{"formula": "O_i near the SiO2/4H-SiC(1-100) interface", "case": "interface 2, site 5.5 Å inside 4H-SiC, bonding (1C, 1Si) at 0 and 4Si at -2", "xc": "HISS", "remark": "one site in one model; its depth differs with its charge; the same calculation in HSE06 missed its lab check", "defect effective U parameter centered on charge state -1 [eV]": -2.04}
{"formula": "N_i point defect near the SiO2-on-Si3N4 interface", "case": "defect bonded to 1 N and 1 Si at q = +1 and to 1 N and 2 Si at q = -1, located in amorphous Si3N4 1.3 Å from interface 1", "xc": "TASK", "remark": "one site in one model; the same calculation in HSE06 missed its lab check", "defect effective U parameter centered on charge state 0 [eV]": 1.94}
{"formula": "oxygen interstitial close to the amorphous Al2O3/amorphous InGa3Zn2O8 interface", "case": "d = 6.9 Å from interface 2 into a-InGa3Zn2O8, bonding: 2 O (q = +2), 1 Ga + 2 In (q = -2)", "xc": "TASK", "remark": "one site in one model; includes a wider rearrangement of the stack; the defect moves or rebonds away from this site; not converged with the cell's size; its depth differs with its charge; the same calculation in HSE06 missed its lab check", "defect effective U parameter centered on charge state 0 [eV]": -0.56, "defect effective U parameter centered on charge state -1 [eV]": 0.17}
{"formula": "an O vacancy near the interface of SiO2 on Si(001) (model 3)", "case": "0.4 Å into the amorphous SiO2 from interface 1, at a site bonded to 2 Si", "xc": "TASK", "remark": "one site in one model; the same calculation in HSE06 missed its lab check", "defect effective U parameter centered on charge state +1 [eV]": -3.11}
{"formula": "interstitial H near the interfaces of the HfO2/SiO2/Si(110) structure", "case": "1.2 Å into the Si from interface 1, the upper (110) face of Si against SiO2, bonded to 1 O at charge +1, bonded to 1 Si at charge -1", "xc": "r²SCAN", "remark": "one site in one model; its depth differs with its charge; the same calculation in HSE06 missed its lab check", "defect effective U parameter centered on charge state 0 [eV]": 0.12}
{"formula": "oxygen interstitial close to the amorphous ZrO2/amorphous SiO2 interface", "case": "d = 0.6 Å from interface 1 into a-ZrO2, bonding: 2 O (q = +2), 2 Si + 1 Zr (q = -2)", "xc": "r²SCAN", "remark": "one site in one model; includes a wider rearrangement of the stack; the defect moves or rebonds away from this site; not converged with the cell's size; its depth differs with its charge; the same calculation in HSE06 missed its lab check", "defect effective U parameter centered on charge state 0 [eV]": 0.57}
{"formula": "an As vacancy near the interface of Al2O3 on As-terminated In0.5Ga0.5As(001)", "case": "9.7 Å into the In0.5Ga0.5As from interface 1, the upper As-terminated (001) face of In0.5Ga0.5As against Al2O3, at a site bonded to 2 Ga + 2 In", "xc": "HISS", "remark": "one site in one model; the same calculation in HSE06 missed its lab check", "defect effective U parameter centered on charge state +2 [eV]": -0.57, "defect effective U parameter centered on charge state +1 [eV]": 1.40}
{"formula": "an interstitial O2 molecule in amorphous In-Ga-Zn oxide (In:Ga:Zn = 1:1:2)", "case": "at a site beside a void where it rests at charge 0 as a triplet O2 molecule, with O bonded to Zn at 2.38 Å, Zn at 2.41 Å, and O bonded to no metal", "xc": "HSE06", "remark": "a learned potential made the glass; not checked against measurements, and a related check on crystals missed; one site in one model", "defect correlation energy U_eff [eV]": -0.14}
{"formula": "interstitial O near the interface of amorphous Al2O3 on amorphous SiO2", "case": "2.0 Å into the amorphous Al2O3 from interface 1, bonded to 1 Al + 1 O at charge +1, bonded to 3 Al at charge -2", "xc": "r²SCAN", "remark": "one site in one model; includes a wider rearrangement of the stack; not converged with the cell's size; its depth differs with its charge; the same calculation in HSE06 missed its lab check", "defect effective U parameter centered on charge state 0 [eV]": 0.73, "defect effective U parameter centered on charge state -1 [eV]": 0.28}
{"formula": "oxygen interstitial close to the amorphous HfO2/amorphous In2O3 interface", "case": "1.7 Å into the amorphous HfO2 from interface 2, bonded to 2 In + 1 O at charge +2, bonded to 2 Hf + 1 In at charge -2", "xc": "r²SCAN", "remark": "one site in one model; the defect moves or rebonds away from this site; not converged with the cell's size; its depth differs with its charge; the same calculation in HSE06 missed its lab check", "defect effective U parameter centered on charge state 0 [eV]": 1.04}
{"formula": "amorphous In-Zn-O (In:Zn = 1:1) containing one interstitial O2 molecule", "case": "averaged over sites bordering voids", "xc": "HSE06 (relaxed in HSE06)", "remark": "a learned potential made the glass; not checked against measurements, and a related check on crystals missed", "defect correlation energy U_eff [eV]": 0.20}
{"formula": "interstitial H near the interface of HfO2 on Ge(001)", "case": "0.1 Å into the Ge from interface 2, the lower (001) face of Ge against HfO2, bonded to 1 O at charge +1, bonded to 1 O at charge -1", "xc": "HISS", "remark": "one site in one model; includes a wider rearrangement of the stack; the H stays a proton, with its electrons on the stack's own atoms; its depth differs with its charge; the same calculation in HSE06 missed its lab check", "defect effective U parameter centered on charge state 0 [eV]": -2.26}
{"formula": "amorphous Ga-Zn-O (Ga:Zn = 1:2) containing one interstitial O2 molecule", "case": "averaged over sites bordering voids", "xc": "DD-PBE0", "remark": "a learned potential made the glass; not checked against measurements, and a related check on crystals missed", "defect correlation energy U_eff [eV]": 0.06}
{"formula": "oxygen interstitial close to the amorphous ZrO2/amorphous Al2O3 interface", "case": "charge-dependent bonding (+2: 2 Al + 1 O, -2: 4 Al), 4.9 Å within a-Al2O3 from interface 1", "xc": "HISS", "remark": "one site in one model; includes a wider rearrangement of the stack; not converged with the cell's size; the same calculation in HSE06 missed its lab check", "defect effective U parameter centered on charge state 0 [eV]": 1.20, "defect effective U parameter centered on charge state -1 [eV]": -0.76}
{"formula": "P on Si's site near the interface of SiO2 on Si0.75Ge0.25(001) strained to Si", "case": "site in the amorphous SiO2 film, 1.1 Å off interface 1, CN = 4 (O)", "xc": "HISS", "remark": "one site in one model; the same calculation in HSE06 missed its lab check", "defect effective U parameter centered on charge state 0 [eV]": -1.73}
{"formula": "oxygen interstitial close to the amorphous Al2O3/amorphous In3GaZn2O8 interface", "case": "7.3 Å from interface 2 inside amorphous In3GaZn2O8, coordinated by 1 In + 1 O + 1 Zn in the +2 charge state and by 2 In + 2 Zn in the -2 state", "xc": "HSE06", "remark": "one site in one model; this method missed its lab check", "defect effective U parameter centered on charge state 0 [eV]": 1.00, "defect effective U parameter centered on charge state -1 [eV]": -0.62}
{"formula": "a Si vacancy near the interface of HfO2/SiO2 on Si0.75Ge0.25(001) strained to Si", "case": "4.5 Å into the Si0.75Ge0.25 from interface 4, the lower (001) face of Si0.75Ge0.25 against SiO2, at a site bonded to 1 Ge + 3 Si", "xc": "HSE06", "remark": "one site in one model; includes a wider rearrangement of the stack; not converged with the cell's size; this method missed its lab check", "defect effective U parameter centered on charge state +1 [eV]": 0.30, "defect effective U parameter centered on charge state 0 [eV]": 0.39, "defect effective U parameter centered on charge state -1 [eV]": 0.39}
{"formula": "near-interface C interstitial in Si4O5N2/Si(001)", "case": "0.7 Å into the Si from interface 2, bonded to 1 H + 3 Si at charge +2, bonded to 3 Si at charge -2", "xc": "HISS", "remark": "one site in one model; includes a wider rearrangement of the stack; its rebonding leaves an atom further out short of a bond; the defect moves or rebonds away from this site; the same calculation in HSE06 missed its lab check", "defect effective U parameter centered on charge state 0 [eV]": 1.17}
{"formula": "interstitial oxygen in amorphous indium zinc oxide (In:Zn = 5:1)", "case": "at a site where it relaxes in charge state 0 to a peroxide ion, with O–In bonds of 2.19, 2.20 and 2.64 Å on one O and 2.13 and 2.29 Å on the other", "xc": "HSE06 (relaxed in HSE06)", "remark": "a learned potential made the glass; not checked against measurements, and a related check on crystals missed; one site in one model; includes a lasting rearrangement of the glass; a lower form of another sort isn't counted", "defect correlation energy U_eff [eV]": -0.81}
{"formula": "V_Mo near the a-HfO2/1L-MoS2 interface", "case": "distance 3.1 Å from interface 2 into the MoS2 monolayer, site bonded to 6 S atoms", "xc": "TASK", "remark": "one site in one model; the carrier is trapped on other atoms nearby; not converged with the cell's size; a broken-symmetry spin state; the same calculation in HSE06 missed its lab check", "defect effective U parameter centered on charge state +2 [eV]": 0.43, "defect effective U parameter centered on charge state +1 [eV]": -0.34}
{"formula": "nitrogen vacancy near the Si3N4/GaN(1-100) interface", "case": "depth 1.6 Å in GaN from interface 2, 4 Ga nearest neighbours", "xc": "r²SCAN", "remark": "one site in one model; the same calculation in HSE06 missed its lab check", "defect effective U parameter centered on charge state 0 [eV]": 0.12, "defect effective U parameter centered on charge state -1 [eV]": 1.09}
{"formula": "GeO2/Ge(001) interface with a nearby oxygen vacancy", "case": "site in the amorphous GeO2 film, 4.8 Å off interface 1, CN = 2 (Ge)", "xc": "TASK", "remark": "one site in one model; not converged with the cell's size; the same calculation in HSE06 missed its lab check", "defect effective U parameter centered on charge state +1 [eV]": 1.07}
{"formula": "substitutional Zn on an Hf site near the amorphous HfO2/amorphous InGa3Zn2O8 interface", "case": "site in the amorphous InGa3Zn2O8 film, 0.1 Å off interface 1, CN = 6 (O)", "xc": "TASK", "remark": "one site in one model; includes a wider rearrangement of the stack; involves a charge at which the stack's own anions bond to each other; not converged with the cell's size; the same calculation in HSE06 missed its lab check", "defect effective U parameter centered on charge state +1 [eV]": 1.56, "defect effective U parameter centered on charge state 0 [eV]": -0.05}
{"formula": "In vacancy near the interface of Al2O3 on In-terminated InP(001)", "case": "InP side of interface 1 (upper cation-terminated (001) face, against Al2O3), 6.5 Å deep, coordinated by 4 P", "xc": "TASK", "remark": "one site in one model; the defect moves or rebonds away from this site; not converged with the cell's size; the same calculation in HSE06 missed its lab check", "defect effective U parameter centered on charge state 0 [eV]": 0.39}
{"formula": "oxygen interstitial close to the amorphous Hf0.5Zr0.5O2/amorphous SiO2 interface", "case": "interface 1, 4.0 Å into a-Hf0.5Zr0.5O2, bonds to 3 Hf + 1 O (q = +2) and to 1 Hf + 1 Si (q = -2)", "xc": "HSE06", "remark": "one site in one model; includes a wider rearrangement of the stack; the defect moves or rebonds away from this site; not converged with the cell's size; its depth differs with its charge; this method missed its lab check", "defect effective U parameter centered on charge state 0 [eV]": 1.99, "defect effective U parameter centered on charge state -1 [eV]": -1.07}
{"formula": "hydrogen interstitial close to the amorphous Al2O3/amorphous Si3N4 interface", "case": "3.8 Å deep in the amorphous Si3N4 measured from interface #2, number of bonds: 1 to N for charge +1 e, 1 to Si for charge -1 e", "xc": "HISS", "remark": "one site in one model; its rebonding leaves an atom further out short of a bond; the H stays a proton, with its electrons on the stack's own atoms; not converged with the cell's size; its depth differs with its charge; the same calculation in HSE06 missed its lab check", "defect effective U parameter centered on charge state 0 [eV]": -2.44}
{"formula": "a Si vacancy near the interface of HfO2 on Si(001)", "case": "3.0 Å into the Si from interface 2, the lower (001) face of Si against HfO2, at a site bonded to 4 Si", "xc": "TASK", "remark": "one site in one model; a nearby site is lower; a lower state of another sort isn't counted; not converged with the cell's size; a broken-symmetry spin state; the same calculation in HSE06 missed its lab check", "defect effective U parameter centered on charge state +1 [eV]": 0.23, "defect effective U parameter centered on charge state 0 [eV]": 0.65}
{"formula": "gallium vacancy near the heterointerface of pseudomorphic Al0.5Ga0.5N grown on GaN(0001)", "case": "4.1 Å into Al0.5Ga0.5N from interface 1, Ga-face (0001) GaN against Al0.5Ga0.5N, site bonded to 4 N", "xc": "TASK", "remark": "one site in one model; a broken-symmetry spin state; the same calculation in HSE06 missed its lab check", "defect effective U parameter centered on charge state 0 [eV]": 0.84}